Computed values

## CH2CCHCH/Ir(111)
rev-vdW-DF2 results
shortest C-Ir distance (adsorbate C, surface Ir): 2.00 angstrom
maximum C-H bond length within the adsorbate: 1.10 angstrom
longest carbon-carbon bond length in the adsorbate: 1.46 angstrom

## AlCl2(ads) → AlCl(ads) + Cl(ads) on the Cu(111) surface
r2SCAN+rVV10//rev-vdW-DF2 results
remark: this method puts whole depositions too far uphill
ΔE_r (each adsorbed species calculated separately): 0.07 eV

## indium gallium oxide (amorphous, 3 In per 1 Ga), In atom (bonded to 7 O; 3.97 Å from the defect) at an O vacancy holding one H (charge +1; as H on metal; the missing O was bonded to 2 In and 1 Ga; nearest metals Ga at 1.8 Å, In at 2.6 Å, In at 2.6 Å, Ga at 2.9 Å and In at 3.6 Å)
LAK on r2SCAN geometries results
remark: such values missed their lab check, which had only other elements; a learned potential made the glass
indium-115 quadrupolar coupling C_Q: -118 MHz

## pair of neutral I and Lu atoms in vacuum, lowest electronic state found, unrestricted calculation
scalar-relativistic r2SCAN results
number of excess majority-spin electrons at a distance of 0.45 Å: 2
number of excess majority-spin electrons at a distance of 0.5 Å: 0.00
number of excess majority-spin electrons at a distance of 0.6 Å: 0.00
number of excess majority-spin electrons at a distance of 0.7 Å: 0.00
number of excess majority-spin electrons at a distance of 0.8 Å: 0.00
number of excess majority-spin electrons at a distance of 0.9 Å: 0.00